vacuum-separated HfO2 (001) slab containing 6 cation planes and constructed from the tetragonal structure (space group P42/nmc), indices w.r.t. 3.6×3.6×5.2 Å cell, O swapped for 2 F on both sides, 2× per side per 25 Å² | HSE06 on r²SCAN+rVV10 geometries (remark: this method missed its lab check; it may have no barrier to the lower form; only metastable; the k-mesh can miss a band edge) | mean bulk-based ionization potential (IP) of the top and bottom surfaces: 9.53 eV
polar o-phase (Pca21) ZrO2 (010) film with 6 layers of metal ions and vacuum on both sides, polarization axis c, -3% applied biaxial strain, adsorbate-free | one-shot HSE06 on r²SCAN+rVV10 orbitals and geometries (remark: not checked against measurements; the k-mesh can miss a band edge) | surface ionization potential on the side where the vacuum level lies higher: 8.42 eV | ionization energy of the surface with the lower vacuum level: 8.39 eV | EA (higher-vacuum-level surface): 3.31 eV | depth of the conduction band minimum below the lower of the two surface vacuum levels: 3.27 eV | calculated energy band gap (counting any surface states): 5.12 eV
polar o-phase (Pca21) Hf0.5Zr0.5O2 (101) film with 8 layers of metal ions and vacuum on both sides, c as the polar axis, Hf layers alternating with Zr layers, each surface carrying 4 adsorbed H2O per 37 Å² | one-shot HSE06 on r²SCAN+rVV10 orbitals and geometries (remark: this method missed its lab check; it may have no barrier to the lower form; some molecules are loosely bound and turn easily; sensitive to the arrangement of H; only metastable; the k-mesh can miss a band edge) | ionisation potential from the bulk valence band maximum at the positively polarised face: 5.16 eV | ionisation energy I from bulk E_v at the surface with negative bound charge: 7.40 eV
freestanding (110)-oriented rutile GeO2 (P42/mnm) film 4 cation layers thick, 2×1 slab, coverage of 2 H2O per 36 Å² on each face | r²SCAN+rVV10 (remark: the same calculation in HSE06 missed its lab check; sensitive to the arrangement of H; the k-mesh can miss a band edge) | mean bulk-based ionization potential (IP) of the top and bottom surfaces: 6.99 eV
free-standing rs-MgO(110) (bulk space group Fm-3m, thickness of 10 cation layers), 2×2 slab, coverage of 5 HF per 50 Å² on each face | one-shot HSE06 on r²SCAN+rVV10 orbitals and geometries (remark: this method missed its lab check; some molecules are loosely bound and turn easily; sensitive to the arrangement of H; the k-mesh can miss a band edge) | mean bulk-based ionization potential (IP) of the top and bottom surfaces: 8.68 eV
freestanding 2-cation-layer (-201) slab cleaved from bulk C2/m β-Ga2O3, Miller indices referred to a 12.2 × 3.0 × 5.8 Å cell, clean surface | one-shot HSE06 on r²SCAN+rVV10 orbitals and geometries (remark: not checked against measurements; the film left that phase as it relaxed, and what it became depends on the search; the k-mesh can miss a band edge) | surface ionization potential on the side where the vacuum level lies higher: 9.15 eV | ionization energy of the surface with the lower vacuum level: 7.88 eV | EA (higher-vacuum-level surface): 5.31 eV | depth of the conduction band minimum below the lower of the two surface vacuum levels: 4.05 eV | calculated energy band gap (counting any surface states): 3.83 eV
freestanding (101)-oriented rutile SnO2 (P42/mnm) film 7 cation layers thick, bare surfaces | r²SCAN+rVV10 (remark: the same calculation in HSE06 missed its lab check; the k-mesh can miss a band edge) | mean bulk-based ionization potential (IP) of the top and bottom surfaces: 7.79 eV